First-principles data

The initial uptake of MoCl5 after the inhibitor N,N-dimethylaniline (100 Pa; a layer with a one-molecule gap in each cell wherever it stays) on clean Mo(110) compared with amorphous SiO<sub>2</sub> with an OH density of 4.1 nm⁻² (precursor partial pressure 10 Pa) was studied in transition-state theory on r2SCAN+rVV10 (no better than guessing on published processes) (remark: this method missed its lab check on sticking probabilities; first steps on ideal surfaces, not a film's selectivity; one patch of a glass that a learned potential made; the slab has a lower form; this approach missed its lab check on selectivity; uptake on Mo(110) may be too high; uptake on SiO2 may be too low), where its log10 of the uptake selectivity for Mo(110) over SiO<sub>2</sub> (ratio of rates) at 250 °C equals 1.0, its log10 of the uptake selectivity for Mo(110) over SiO<sub>2</sub> (ratio of rates) at 400 °C equals 1.8 and its log10 of the uptake selectivity for Mo(110) over SiO<sub>2</sub> (ratio of rates) at 550 °C equals 2.2.